DFT results

[GGA-PBEsol] tetragonal VNi2Si3 (space group P-4m2), neutral silicon antisite on the vanadium site (Si_V), relative to the pure elements, supercell of 24 atoms: defect formation energy = -0.13 eV
[BEEF-vdW] rhombohedral In7PAs4Sb2 (space group R3m), neutral missing indium atom (V_In) (site 3 of 7), relative to the pure elements, supercell of 42 atoms (remark: doubtful: it includes the strain energy of another functional's geometry): defect formation energy = 0.70 eV
[PET-OMAD-S (machine-learned potential)] monoclinic ordered SnS1.75Te0.25 (space group Pm), neutral tin antisite on the sulfur site (Sn_S) (site 4 of 7), relative to the pure elements, supercell of 24 atoms (remark: doubtful: it includes the strain energy of another functional's geometry): defect formation energy = 1.04 eV
[HSE] BaLaAuTe3 (space group P21/m), neutral Ba-on-La antisite, 24-atom cell, from the pure elements (remark: doubtful: it includes the strain energy of another functional's geometry): defect formation energy = 1.65 eV
[PET-OMat-S (machine-learned potential)] tetragonal Y2AgCu4Ga3 (space group P-4m2), neutral gallium antisite on the yttrium site (Ga_Y), relative to the pure elements, supercell of 30 atoms: defect formation energy = 2.75 eV
[r2SCAN+SOC] tetragonal TaNb14Rh (space group P4/mmm), neutral missing niobium atom (V_Nb) (site 4 of 5), relative to the pure elements, supercell of 32 atoms (remark: doubtful: it includes the strain energy of another functional's geometry): defect formation energy = 2.24 eV
[GGA-PBEsol] tetragonal VNbMo2O10 (space group P4mm), neutral interstitial hydrogen atom (H_i), relative to the pure elements, supercell of 28 atoms: defect formation energy = 1.47 eV
[optB88-vdW] Pb7SSe4Te2 (space group C2/m), neutral Te vacancy, 42-atom cell, from the pure elements (remark: doubtful: it includes the strain energy of another functional's geometry): defect formation energy = 1.96 eV
[r2SCAN+rVV10] tetragonal La2Ni4GaSi3 (space group P-4m2), neutral gallium antisite on the nickel site (Ga_Ni) (site 2 of 3), relative to the pure elements, supercell of 30 atoms (remark: doubtful: it includes the strain energy of another functional's geometry): defect formation energy = 0.13 eV
[r²SCAN] orthorhombic K7TaAs4 (space group Pmn2_1), neutral missing arsenic atom (V_As) (8-fold site), relative to the pure elements, supercell of 24 atoms: defect formation energy = 3.72 eV
[r2SCAN+SOC] orthorhombic Sc5Ga2Te (space group Fmmm), neutral missing scandium atom (V_Sc) (12-fold site), relative to the pure elements, supercell of 32 atoms (remark: doubtful: it includes the strain energy of another functional's geometry): defect formation energy = 1.65 eV
[HSE] RbKPb2As2 (space group P3m1), neutral As vacancy (site 1 of 2), 24-atom cell, from the pure elements (remark: doubtful: it includes the strain energy of another functional's geometry): defect formation energy = 1.47 eV
[r²SCAN] HfTaSe (space group P4/nmm), neutral Hf vacancy, 24-atom cell, from the pure elements (remark: doubtful: it includes the strain energy of another functional's geometry): defect formation energy = 2.54 eV
[MACE-MPA-0 (machine-learned potential)] tetragonal ordered Sc0.2Al0.8N (space group I-4m2), neutral missing scandium atom (V_Sc), relative to the pure elements, supercell of 50 atoms: defect formation energy = 7.42 eV
[HSE] tetragonal Nb2PtSi2 (space group P4/mbm), neutral missing silicon atom (V_Si), relative to the pure elements, supercell of 30 atoms (remark: doubtful: it includes the strain energy of another functional's geometry): defect formation energy = 1.97 eV
[PET-OMAD-S (machine-learned potential)] orthorhombic Zr3Pd3Zn2Al (space group Amm2), neutral missing zinc atom (V_Zn), relative to the pure elements, supercell of 27 atoms: defect formation energy = 1.86 eV
[r²SCAN] monoclinic ordered GaAs0.25Sb0.75 (space group Cm), neutral missing gallium atom (V_Ga) (site 4 of 6), relative to the pure elements, supercell of 32 atoms: defect formation energy = 2.53 eV
[MS1] monoclinic Nb5WCN5 (space group Cm), neutral missing nitrogen atom (V_N) (site 5 of 5), relative to the pure elements, supercell of 36 atoms (remark: doubtful: it includes the strain energy of another functional's geometry): defect formation energy = 2.54 eV
[HSE] trigonal YSc3Zn8 (space group P3m1), neutral missing zinc atom (V_Zn) (site 2 of 4), relative to the pure elements, supercell of 36 atoms (remark: doubtful: it includes the strain energy of another functional's geometry): defect formation energy = 1.86 eV
[r²SCAN] trigonal ordered Hf0.25Zr0.75P (space group P3m1), neutral missing phosphorus atom (V_P) (site 2 of 4), relative to the pure elements, supercell of 32 atoms: defect formation energy = 4.00 eV
[r²SCAN] tetragonal ordered Ru2ZnSn0.5Ge0.5 (space group P4/mmm), neutral zinc antisite on the germanium site (Zn_Ge), relative to the pure elements, supercell of 32 atoms: defect formation energy = 1.08 eV
[rMS-RPBEl] hexagonal Mg3Ru3Ga2B (space group P-62m), neutral boron antisite on the ruthenium site (B_Ru), relative to the pure elements, supercell of 27 atoms (remark: doubtful: it includes the strain energy of another functional's geometry): defect formation energy = 1.41 eV
[HSE] trigonal ordered Mg0.25Cd0.25Hg0.5Se (space group P3m1), neutral interstitial oxygen atom (O_i), relative to the pure elements, supercell of 32 atoms (remark: doubtful: it includes the strain energy of another functional's geometry): defect formation energy = -0.66 eV
[rVV10] monoclinic Cd2SnBr6 (space group C2/m), neutral missing tin atom (V_Sn), relative to the pure elements, supercell of 36 atoms: defect formation energy = 2.46 eV